Calculated properties

orthorhombic Nb2Mo2MnBeAlSi [Ima2, no. 46]; r²SCAN; shear modulus 127 GPa; Young's modulus 311 GPa
orthorhombic CrTi2NbN4 [Cmmm, no. 65]; r²SCAN; largest atomic moment 2.21 μB; magnetisation 0.00 T; size of the spin polarisation at Fermi level 0.00 %; lead of parallel spins over the best other order -51 meV per magnetic atom